the Co$_{2}$Ge(0 0 1) surface (space group #129) (11.7 Å film) was studied in r²SCAN, where its mean NN distance equals 2.421 Å, its vertical distance between the film's topmost and bottommost nuclei equals 9.399 Å and its closest atom–atom distance equals 2.351 Å.
the AlGaAsSb(0 1 0) surface (space group #26) (7.2 Å film) was studied in HSE06, where its mean NN distance equals 2.517 Å, its vertical distance between the film's topmost and bottommost nuclei equals 5.380 Å and its closest atom–atom distance equals 2.485 Å.
the HfSeTe(1 1 0) surface (space group #216) (11.0 Å film) was studied in r²SCAN, where its mean NN distance equals 2.679 Å, its vertical distance between the film's topmost and bottommost nuclei equals 8.899 Å and its closest atom–atom distance equals 2.551 Å.
the Ga$_{2}$MgTe$_{4}$(1 0 1) surface (space group #121) (10.7 Å film) was studied in HSE06, where its mean NN distance equals 2.591 Å, its vertical distance between the film's topmost and bottommost nuclei equals 9.754 Å and its closest atom–atom distance equals 2.491 Å.